First-principles data

compound; symmetry; case; method; result
wurtzite ZnO; P63mc; As on O's site, charge +1, spin 1, about C1 symmetry, nucleus: Zn with 3 O at 1.93 to 1.94 Å and 1 As at 2.47 Å, 2.47 Å from the atom with the most spin; r²SCAN on HSE06 geometries; "quadrupole coupling eQVzz/h of ⁶⁷Zn 39.1 MHz; net spin on the atom (in its Voronoi cell) 0.085 electrons"
bare TiN(100); -; isopropoxodimethylaluminium adsorbed, 1.16 nm² cell; r²SCAN+rVV10; "change in the cell's dipole moment on adsorption (positive if its positive end points outward) 0.03 e Å; change in work function on adsorption -0.08 eV; zero-point correction to the adsorption energy 0.05 eV; harmonic entropy of adsorption (250 °C, 1 bar) -236 J/(mol K)"